Simulation summary

A neutral vacant O site (site 5 of 6) in ordered Hf₀.₇₅Zr₀.₂₅O₂ (Pmm2) (24-atom cell) was studied in DFT (PBE), where its maximum displacement of a host atom from its unrelaxed position equals 0.134 angstrom. Ga replacing Sn in ordered Sn₀.₂₅Si₀.₇₅ (Fmm2) (25% Ga) was studied in DFT (PBEsol), where its unit cell dimension a equals 3.968 angstrom and its average distance from the dopant site to its 4 nearest neighbors equals 2.436 angstrom. Within DFT (PBE), the (110) surface of rock-salt InN (Fm-3m) (11.5 Å film) is found to have a N(E) within ~0.2 eV of EF of 0.195 states/eV per atom. A neutral Al vacancy (site 2 of 2) in GaAl2BAs4 (Cm) (32-atom cell, from the pure elements) was studied in WC (remark: doubtful: it includes the strain energy of another functional's geometry), where its defect formation enthalpy ΔHf equals 2.53 eV. lead chromate(010) (Cmmm) (6.7 Å film) was studied in DFT (PBEsol), where its net magnetic moment μ equals 0.32 μB/atom. The (100) surface of TiW (Cmmm) (9.4 Å film) was studied in DFT (PBEsol), where its WF equals 3.90 eV. Within r2SCAN+rVV10, WSiC₂ (P3m1) is found to have a N(E) within ~0.4 eV of EF of 0.334 states/eV per atom. Within PET-OMat-S (machine-learned potential), I replacing S (site 4 of 5) in zinc sulphide (Cm) (1 in 15) is found to have a substitutional energy of 1.74 eV. Li₂ClF(110) (P4/mmm) (11.8 Å film) was studied in r2SCAN+D3(BJ), where its electron affinity equals 0.64 eV. Within SCAN, ZrCeO₂S₂ (R3m) is found to have a computed lowest direct bandgap of 1.337 eV. Within DFT (PBE), ordered Mg₀.₅Hg₁.₅GeSe₄ (C2) is found to have a ρ of 5.960 g/cc, a mean nearest-neighbour (NN) spacing of 2.492 angstrom, a unit cell dimension a of 8.228 angstrom, a length of lattice vector b of 11.54 angstrom, a c lattice constant of 8.232 angstrom and a conventional unit cell angle β of 90.00 deg. Neutral interstitial H in GaBNSb (R3m) (28-atom cell) was studied in DFT-LDA, where its N(E) within ~0.4 eV of EF equals 0.124 states/eV per atom.